Simulation summary

In2B2PAs3 in Cm, monoclinic by DFT-HSE06 (remark: doubtful: it includes the strain energy of another functional's geometry) -> ΔHf 0.11 eV per atom
CaAu3Zn3 in P6_3/m, hexagonal by PET-OMat-S (machine-learned potential) (remark: without LO-TO splitting) -> ω_max(Γ) 198 1/cm
Y3Sc2AlIn2N8 in P2/m, monoclinic by DFT (LDA) (remark: doubtful: it includes the strain energy of another functional's geometry) -> ΔHf -1.43 eV per atom
Si5C3 in P3m1, neutral C-on-Si antisite (site 5 of 5), 32-atom cell, Si-rich by DFT (LDA) (remark: doubtful: it includes the strain energy of another functional's geometry) -> formation enthalpy 3.66 eV
Co2Cu5 in C2/m, monoclinic, (100) surface, 12.3 Å thick film by DFT-r2SCAN -> DOS near EF (about ±0.2 eV) 0.512 states/eV per atom, spin polarization P close to the Fermi level -44.95 %, largest on-site spin moment 2.003 Bohr magnetons
YbRu2Ge2 in I4/mmm, tetragonal, (100) surface, 10.5 Å thick film by DFT-HSE06 (remark: doubtful) -> DOS near EF (about ±0.2 eV) 0.307 states/eV per atom
In3Se2S in P3m1, trigonal by HSE06+D3(BJ) -> calculated maximum bandgap in the neighbourhood of the Fermi energy 1.277 eV, calculated energy gap between occupied and unoccupied states 1.277 eV
YScPt2 in Fm-3m, cubic, Hf at the Sc position (HfSc), 1/8 substitution by WC -> DOS near EF (about ±0.4 eV) 0.631 states/eV per atom